DFT results

At the harmonic transition-state theory on RPBE//rev-vdW-DF2 level, the reaction Co(tmeda)* → Co(CH3N(CH2)CH2CH2N(CH3)CH3)* + H* on Si-terminated CoSi2(111) (tmeda: tetramethylethylenediamine) shows a log10 of the forward rate constant in s⁻¹ (200 °C) of 3.8, a log10 of the forward rate constant in s⁻¹ (300 °C) of 5.6, a log10 of the forward rate constant in s⁻¹ (400 °C) of 6.8 and a log10 of the backward rate constant in s⁻¹ (300 °C, per site at unit coverages) of 6.5.

At the harmonic transition-state theory on rev-vdW-DF2 level, the reaction CH2CHCCH* → CHCHCCH* + H* on Rh(211) (remark: this method missed its lab check on barriers) shows a log10 of the forward rate constant in s⁻¹ (200 °C) of 8.4, a log10 of the forward rate constant in s⁻¹ (300 °C) of 9.3, a log10 of the forward rate constant in s⁻¹ (400 °C) of 9.9, a log10 of the backward rate constant in s⁻¹ (300 °C, per site at unit coverages) of 7.5 and a log10 of the reaction probability per collision from the gas (300 °C) of 0.0.

At the harmonic transition-state theory on RPBE//rev-vdW-DF2 level, the reaction BH3* + Br* → BH2* + HBr* on Mo(110) precovered with 6.2 Br per nm² (simulation cell of 1.12 nm² in the surface plane) (remark: the barrier may be too high, as the path starts above the reactants' lowest state) shows a log10 of the forward rate constant in s⁻¹ (200 °C, per site at unit coverages) of -11.5, a log10 of the forward rate constant in s⁻¹ (300 °C, per site at unit coverages) of -7.1, a log10 of the forward rate constant in s⁻¹ (400 °C, per site at unit coverages) of -3.9 and a log10 of the backward rate constant in s⁻¹ (300 °C, per site at unit coverages) of 7.2.

According to harmonic transition-state theory on optB88-vdW//rev-vdW-DF2, the reaction Al(EtCp)(CH3)* → Al(CH3)* + (EtCp)* on Al-terminated RuAl(100) (remark: the same calculation in rev-vdW-DF2 missed its lab check on barriers; only an estimate, as no saddle converged) has a log10 of the forward rate constant in s⁻¹ (200 °C) of 5.2, a log10 of the forward rate constant in s⁻¹ (300 °C) of 6.6, a log10 of the forward rate constant in s⁻¹ (400 °C) of 7.6 and a log10 of the backward rate constant in s⁻¹ (300 °C, per site at unit coverages) of 8.5.

At the harmonic transition-state theory on RPBE//rev-vdW-DF2 level, H loss from SiHCl* to give SiCl* and H* on Si-terminated C49-TiSi2(021) (a axis shortest, b axis longest) shows a log10 of the forward rate constant in s⁻¹ (200 °C) of 10.4, a log10 of the forward rate constant in s⁻¹ (300 °C) of 10.9, a log10 of the forward rate constant in s⁻¹ (400 °C) of 11.2 and a log10 of the backward rate constant in s⁻¹ (300 °C, per site at unit coverages) of 6.9.

According to harmonic transition-state theory on RPBE//rev-vdW-DF2, the reaction CH2CHCH2O* → CH2CHCH2* + O* on Cu(111) has a log10 of the forward rate constant in s⁻¹ (200 °C) of 6.0, a log10 of the forward rate constant in s⁻¹ (300 °C) of 7.3, a log10 of the forward rate constant in s⁻¹ (400 °C) of 8.2 and a log10 of the backward rate constant in s⁻¹ (300 °C, per site at unit coverages) of 8.9.

According to harmonic transition-state theory on rev-vdW-DF2, the H2O* + Cl* -> HCl* + OH* step on the Al-terminated Al3Ti(110) slab (remark: this method missed its lab check on barriers; a lower minimum lies just before the saddle) has a log10 of the forward rate constant in s⁻¹ (200 °C, per site at unit coverages) of 7.7, a log10 of the forward rate constant in s⁻¹ (300 °C, per site at unit coverages) of 8.4 and a log10 of the forward rate constant in s⁻¹ (400 °C, per site at unit coverages) of 8.9.

According to harmonic transition-state theory on r²SCAN+rVV10//rev-vdW-DF2, the reaction Sc(CH3C(O)CHC(CH2)O)(acac)2* → Sc(acac)2* + CH3C(O)CHC(CH2)O* on Al/Sc-terminated Al3Sc(111) (acac: acetylacetonate) (remark: the same calculation in rev-vdW-DF2 missed its lab check on barriers) has a log10 of the forward rate constant in s⁻¹ (200 °C) of 5.2, a log10 of the forward rate constant in s⁻¹ (300 °C) of 7.0, a log10 of the forward rate constant in s⁻¹ (400 °C) of 8.2 and a log10 of the backward rate constant in s⁻¹ (300 °C, per site at unit coverages) of 7.5.

At the harmonic transition-state theory on rev-vdW-DF2 level, the SiFI3* → SiFI2* + I* step on the Ni-terminated δ-Ni2Si(100) slab (axes b < a < c) (remark: this method missed its lab check on barriers) shows a log10 of the forward rate constant in s⁻¹ (200 °C) of 12.0, a log10 of the forward rate constant in s⁻¹ (300 °C) of 12.3, a log10 of the forward rate constant in s⁻¹ (400 °C) of 12.4, a log10 of the backward rate constant in s⁻¹ (300 °C, per site at unit coverages) of -6.4 and a log10 of the reaction probability per collision from the gas (300 °C) of 0.0.

According to harmonic transition-state theory on rev-vdW-DF2, cyclo[CCH2CH2CH(O)CHCH2CH2CH]* + O* → cyclo[CCH(O)CH2CH2CCHCH2CH2]* + OH* on Ru(0001) (remark: this method missed its lab check on barriers) has a log10 of the forward rate constant in s⁻¹ (200 °C, per site at unit coverages) of -0.2, a log10 of the forward rate constant in s⁻¹ (300 °C, per site at unit coverages) of 2.2, a log10 of the forward rate constant in s⁻¹ (400 °C, per site at unit coverages) of 3.8 and a log10 of the backward rate constant in s⁻¹ (300 °C, per site at unit coverages) of 5.9.

At the harmonic transition-state theory on RPBE//rev-vdW-DF2 level, RhH* + H* → Rh* + H2* over the Al/Rh-terminated RhAl (110) surface (remark: only an estimate, as no saddle converged) shows a log10 of the forward rate constant in s⁻¹ (200 °C, per site at unit coverages) of -1.7, a log10 of the forward rate constant in s⁻¹ (300 °C, per site at unit coverages) of 0.7, a log10 of the forward rate constant in s⁻¹ (400 °C, per site at unit coverages) of 2.4 and a log10 of the backward rate constant in s⁻¹ (300 °C, per site at unit coverages) of 4.4.

According to harmonic transition-state theory on optB88-vdW//rev-vdW-DF2, COOH* → CO2* + H* on the Si-terminated (10-11) surface of hexagonal MoSi2 (remark: the same calculation in rev-vdW-DF2 missed its lab check on barriers; the surface itself rearranges) has a log10 of the forward rate constant in s⁻¹ (200 °C) of 4.7, a log10 of the forward rate constant in s⁻¹ (300 °C) of 6.2 and a log10 of the forward rate constant in s⁻¹ (400 °C) of 7.2.

At the harmonic transition-state theory on r²SCAN+rVV10//rev-vdW-DF2 level, splitting of Co(CO)3* into Co(CO)2* + CO* on the mixed aluminum/cobalt-terminated CoAl(110) surface (remark: the same calculation in rev-vdW-DF2 missed its lab check on barriers; the energy of spin polarization is rev-vdW-DF2's; may be too high, as its change with spin is borrowed; an earlier saddle may be higher; the slab's lower magnetic state isn't used) shows a log10 of the forward rate constant in s⁻¹ (200 °C) of 9.5, a log10 of the forward rate constant in s⁻¹ (300 °C) of 10.1, a log10 of the forward rate constant in s⁻¹ (400 °C) of 10.6 and a log10 of the backward rate constant in s⁻¹ (300 °C, per site at unit coverages) of 3.0.

At the harmonic transition-state theory on RPBE//rev-vdW-DF2 level, splitting of Ti(NH)Br4* into TiBr4* + NH* on the mixed nitrogen/titanium-terminated TiN(100) surface shows a log10 of the forward rate constant in s⁻¹ (200 °C) of -10.5, a log10 of the forward rate constant in s⁻¹ (300 °C) of -6.4, a log10 of the forward rate constant in s⁻¹ (400 °C) of -3.6 and a log10 of the backward rate constant in s⁻¹ (300 °C, per site at unit coverages) of -3.6.

At the harmonic transition-state theory on RPBE//rev-vdW-DF2 level, the reaction TiI4* + SiCl3* → TiI3* + SiCl3I* on Si-terminated TiSi(210) (axes b < c < a) (remark: close to its periodic image, so may depend on the cell's size; a lower path, on which other bonds change too, may exist; a much lower path may exist) shows a log10 of the forward rate constant in s⁻¹ (200 °C, per site at unit coverages) of -10.0, a log10 of the forward rate constant in s⁻¹ (300 °C, per site at unit coverages) of -6.0, a log10 of the forward rate constant in s⁻¹ (400 °C, per site at unit coverages) of -3.2 and a log10 of the backward rate constant in s⁻¹ (300 °C, per site at unit coverages) of 0.3.

At the harmonic transition-state theory on optB88-vdW//rev-vdW-DF2 level, the reaction Nb(N(CH3)2)2* → Nb(CH3NCH2)(N(CH3)2)* + H* on Si-terminated NbSi2(10-12) (remark: the same calculation in rev-vdW-DF2 missed its lab check on barriers) shows a log10 of the forward rate constant in s⁻¹ (200 °C) of 2.3, a log10 of the forward rate constant in s⁻¹ (300 °C) of 4.4, a log10 of the forward rate constant in s⁻¹ (400 °C) of 5.8 and a log10 of the backward rate constant in s⁻¹ (300 °C, per site at unit coverages) of 3.1.

At the harmonic transition-state theory on r²SCAN+rVV10//rev-vdW-DF2 level, the reaction Ni(iPr-amd)2* → Ni(CH3CH(CH3)NC(CH3)NC(CH3)CH3)(iPr-amd)* + H* on Al/Ni-terminated NiAl(110) precovered with 0.6 iPr-amd per nm² (1.64 nm² cell, iPr-amd: N,N'-diisopropylacetamidinate) (remark: the same calculation in rev-vdW-DF2 missed its lab check on clean surfaces' barriers; may be too fast, as any rise to the separated fragments isn't counted) shows a log10 of the forward rate constant in s⁻¹ (200 °C) of 2.5, a log10 of the forward rate constant in s⁻¹ (300 °C) of 4.2, a log10 of the forward rate constant in s⁻¹ (400 °C) of 5.5 and a log10 of the reaction probability per collision from the gas (300 °C, if the layer doesn't block it) of -4.9.

At the harmonic transition-state theory on r²SCAN+rVV10//rev-vdW-DF2 level, the reaction cyclo[C(CH2CH3)CH2CH2CHCH]* → EtCpH* + H* on Ir(111) (EtCpH: 1-ethylcyclopentadiene) (remark: the same calculation in rev-vdW-DF2 missed its lab check on barriers) shows a log10 of the forward rate constant in s⁻¹ (200 °C) of 10.4, a log10 of the forward rate constant in s⁻¹ (300 °C) of 10.8, a log10 of the forward rate constant in s⁻¹ (400 °C) of 11.1 and a log10 of the backward rate constant in s⁻¹ (300 °C, per site at unit coverages) of 5.6.

According to harmonic transition-state theory on optB88-vdW//rev-vdW-DF2, decomposition of surface-bound SiHI3 to SiI3* and H* on Ru/Si-terminated CsCl-type RuSi (110) (remark: the same calculation in rev-vdW-DF2 missed its lab check on barriers; the path may rise further; it probably has a faster way to split; only an estimate, as no saddle converged) has a log10 of the forward rate constant in s⁻¹ (200 °C) of 10.7, a log10 of the forward rate constant in s⁻¹ (300 °C) of 11.1, a log10 of the forward rate constant in s⁻¹ (400 °C) of 11.4, a log10 of the backward rate constant in s⁻¹ (300 °C, per site at unit coverages) of -2.0 and a log10 of the reaction probability per collision from the gas (300 °C) of 0.0.

According to harmonic transition-state theory on optB88-vdW//rev-vdW-DF2, the formation of 2 SiCl3* from adsorbed Si2Cl6 on the Si-terminated (011) facet of IrSi (axis lengths c > a > b) (remark: the same calculation in rev-vdW-DF2 missed its lab check on barriers; only an estimate, as no saddle converged) has a log10 of the forward rate constant in s⁻¹ (200 °C) of 3.8, a log10 of the forward rate constant in s⁻¹ (300 °C) of 5.3, a log10 of the forward rate constant in s⁻¹ (400 °C) of 6.4, a log10 of the backward rate constant in s⁻¹ (300 °C, per site at unit coverages) of -14.5 and a log10 of the reaction probability per collision from the gas (300 °C) of -5.7.

According to harmonic transition-state theory on optB88-vdW//rev-vdW-DF2, the step Cu(CH3N(CH3)CH2CH(CH2)O)* → Cu* + CH3N(CH3)CH2CH(CH2)O* on the Al-terminated θ-CuAl2(001) surface (remark: the same calculation in rev-vdW-DF2 missed its lab check on barriers) has a log10 of the forward rate constant in s⁻¹ (200 °C) of 7.3, a log10 of the forward rate constant in s⁻¹ (300 °C) of 8.3 and a log10 of the forward rate constant in s⁻¹ (400 °C) of 8.9.

At the harmonic transition-state theory on RPBE//rev-vdW-DF2 level, the elementary step CH2CN* + * → CH2* + CN* on Si-terminated TaSi2(10-12) (remark: the surface itself rearranges) shows a log10 of the forward rate constant in s⁻¹ (200 °C) of 7.7, a log10 of the forward rate constant in s⁻¹ (300 °C) of 8.7, a log10 of the forward rate constant in s⁻¹ (400 °C) of 9.4 and a log10 of the backward rate constant in s⁻¹ (300 °C, per site at unit coverages) of 9.2.

At the harmonic transition-state theory on RPBE//rev-vdW-DF2 level, the reaction CH* → C* + H* on Si-terminated tetragonal WSi2(112) (remark: the surface itself rearranges) shows a log10 of the forward rate constant in s⁻¹ (200 °C) of -5.7, a log10 of the forward rate constant in s⁻¹ (300 °C) of -2.3, a log10 of the forward rate constant in s⁻¹ (400 °C) of 0.0 and a log10 of the backward rate constant in s⁻¹ (300 °C, per site at unit coverages) of 3.9.

According to harmonic transition-state theory on rev-vdW-DF2, the reaction C2H4* + O* → CH2CH* + OH* on the Pt(111) surface (remark: this method missed its lab check on barriers) has a log10 of the forward rate constant in s⁻¹ (200 °C, per site at unit coverages) of -0.3, a log10 of the forward rate constant in s⁻¹ (300 °C, per site at unit coverages) of 2.0, a log10 of the forward rate constant in s⁻¹ (400 °C, per site at unit coverages) of 3.6 and a log10 of the backward rate constant in s⁻¹ (300 °C, per site at unit coverages) of 2.5.